Task: estimate the PBEsol ΔSCF on r2SCAN+rVV10 geometries result for a surface Ti atom (bonded to 5 N, and to Cl of the adsorbate; 0.1 Å below the adsorbate-free surface's top heavy atom; one of 3 alike) beside intact adsorbed AlCl3 on bare TiN(100) (coverage 0.86 per nm²) (remark: its lab check passed, but had no case like this).
Answer: ΔEB(Ti 2p3/2) relative to the substrate line 0.04 eV

Q: What does HSE06 ΔSCF on r2SCAN+rVV10 geometries give for a surface Ti atom (bonded to 5 O; 1.4 Å below the surface's top heavy atom; one of 6 alike) of clean rutile TiO₂(110) surface (remark: less sure, as electrons probably drifted into a level that the hole pulls down; less sure for a transition metal in a compound)?
A: The ΔEB(Ti 2p3/2) relative to the substrate line is 0.04 eV.

Task: estimate the RPBE ΔSCF on r2SCAN+rVV10 geometries result for a surface Ti atom (bonded to H and 8 Si, and to Si of the adsorbate; 0.1 Å above the adsorbate-free surface's top heavy atom; one of 3 alike) beside intact adsorbed Si2H6 on clean C54-TiSi₂(001) (surface coverage 0.64 nm⁻²) (remark: its lab check passed, but had no case like this; the thin slab distorts; the surface is metastable, as it has a lower form; partly dissociated, with a bond stretched by over 18%; at best metastable, as a reacted form is lower).
Answer: ΔEB(Ti 2p3/2) relative to the substrate line 0.50 eV

Q: What does r2SCAN ΔSCF on r2SCAN+rVV10 geometries give for a Ti atom (bonded to 4 I, and to N of the surface) of intact adsorbed TiI4 on (0001) face of beta-Si₃N₄ bearing 6.0 NH₂ and 6.0 NH species per square nanometre (surface coverage 0.67 nm⁻²) (remark: not checked against measurements; a bond of the surface opens; less sure, as electrons probably drifted into a level that the hole pulls down; less sure for a transition metal in a compound)?
A: The core-level Ti 2p3/2 binding-energy shift (relative to Ti bonded to 4 I in gaseous titanium tetraiodide) is -3.04 eV and the final-state (screening) part of the Ti 2p3/2 shift (relative to Ti bonded to 4 I in gaseous titanium tetraiodide) is -1.12 eV.